Simulation summary

TiTa2 (I4/mmm), Sn substituting for Ta, 1 in 18
functional: BLYP
near-Fermi-level density of states (DOS, window half-width ≈ 0.4 eV): 1.442 states/eV per atom

Sn3PtS5Te3 (Cm), neutral O interstitial, 24-atom cell
functional: rVV10
near-Fermi-level density of states (DOS, window half-width ≈ 0.4 eV): 0.239 states/eV per atom

Tl2ZrBr6, (001) film, about 12 Å thick (on the ordered crystal's own axes), with Cl for the outermost Br
functional: DFT-LDA
theoretical energy gap: 2.41 eV

NpAu2Si2 (I4/mmm, #139), neutral Si antisite on the Au site, supercell size: 25 atoms
functional: DFT (PBEsol)
near-Fermi-level density of states (DOS, window half-width ≈ 0.4 eV): 1.460 states/eV per atom
spin polarization ratio near the Fermi energy: 76.22 %
total spin moment per cell: 20.74 μ_B
highest spin moment of any atom: 3.799 μ_B